CuInTh in F4̄3m, cubic | r2SCAN meta-GGA | sunlight absorbed by an opaque piece: 49 % | daylight through a 10 nm film: 24 % | mean interband ε2 from 800 to 2500 nm: 26
Cl₂OPd₂ in I4₁/amd, tetragonal | r2SCAN meta-GGA | hole mass (in the ab plane): 2.1 m_e | hole mass (along c): 1.5 m_e
Bi₂HfRh₂Ti in Pm, monoclinic | r²SCAN shifted to the HSE06 gap | calculated onset above band gap: 0.09 eV | onset of direct absorption at 10 per μm: 1.75 eV | direct absorption at 589 nm: 28 per μm | efficiency of an ideal solar cell 0.5 μm thick by direct absorption: 30.4 %
Hf₃Sn₃Ti₂ in P6₃/mcm, hexagonal | r2SCAN meta-GGA | resistivity times mean free path along worst axis: 35.1 ×10⁻¹⁶ Ω m²